First-principles data

Task: estimate the DFT (r2SCAN) result for LaAu2ZnSn (P4/nmm).
Answer: volume 23 Å³ per atom

Q: What does DFT (r2SCAN) give for CoNiV2Sb4 (P-3m1) (-1.5% biaxial strain in the (0001) plane)?
A: The volume is 18 Å³ per atom.

Task: estimate the SOGGA result for Sr2CaPBi (P4/mmm) (at 3 GPa).
Answer: volume 32 Å³ per atom

Q: What does DFT (PBEsol) give for Ga5N3As2 (R3m)?
A: The volume is 15 Å³ per atom.

Q: What does PET-OMat-S (machine-learned potential) give for Rh3NiGa2 (P-3m1)?
A: The volume is 14 Å³ per atom.

Task: estimate the r2SCAN+rVV10 result for CuV2Si2 (P4/mbm).
Answer: volume 13 Å³ per atom

Task: estimate the PET-OMat-S (machine-learned potential) result for Cd4ZnHgSe5Te (Cm) (-3% uniaxial strain along [001]).
Answer: volume 30 Å³ per atom

Q: What does DFT (PBEsol) give for Mo2Sb3 (R-3c)?
A: The volume is 22 Å³ per atom.